compound, symmetry, functional, result
NaBiVCl6, #163, r2SCAN+U+rVV10, nearest neighbours (V–Cl) 2.50 Å; nearest neighbours (Bi–Cl) 2.72 Å; nearest neighbours (Na–Cl) 2.80 Å
Rh5Zn4Sn, P4/mmm, r²SCAN, nearest neighbours (Rh–Zn) 2.57 Å; nearest neighbours (Rh–Sn) 2.68 Å
Lu5Si3O, #140, r²SCAN, nearest neighbours (Lu–O) 2.15 Å; nearest neighbours (Lu–Si) 2.87 Å
C7H8AgN5O3, #2, r2SCAN+rVV10, nearest neighbours (C–H) 1.08 Å; nearest neighbours (O–N) 1.25 Å; nearest neighbours (C–N) 1.32 Å; nearest neighbours (Ag–N) 2.19 Å
PdAgZn4, #65, r²SCAN, nearest neighbours (Zn–Zn) 2.61 Å; nearest neighbours (Ag–Zn) 2.66 Å; nearest neighbours (Pd–Zn) 2.66 Å
ZnHf4N2S, #187, r²SCAN, nearest neighbours (Hf–N) 2.23 Å; nearest neighbours (Hf–S) 2.61 Å; nearest neighbours (Zn–Hf) 2.88 Å
Cs3Cr2O8H, #12, r²SCAN, nearest neighbours (O–H) 1.21 Å; nearest neighbours (Cr–O) 1.62 Å; nearest neighbours (Cs–O) 3.09 Å
YIrF6, R-3, r²SCAN, nearest neighbours (Ir–F) 2.01 Å; nearest neighbours (Y–F) 2.18 Å
TlBiSiS4, #14, r2SCAN+rVV10, nearest neighbours (Si–S) 2.11 Å; nearest neighbours (Bi–S) 2.78 Å; nearest neighbours (Tl–S) 3.18 Å
Sr2MgRh2, #71, r²SCAN, nearest neighbours (Mg–Rh) 2.68 Å; nearest neighbours (Sr–Rh) 3.14 Å
TiNb5C6, #12, r²SCAN, nearest neighbours (Ti–C) 2.20 Å; nearest neighbours (Nb–C) 2.22 Å
C11H12N2OS, #2, r2SCAN+rVV10, nearest neighbours (H–N) 1.03 Å; nearest neighbours (C–H) 1.08 Å; nearest neighbours (C–O) 1.22 Å; nearest neighbours (C–N) 1.31 Å; nearest neighbours (C–C) 1.39 Å; nearest neighbours (C–S) 1.73 Å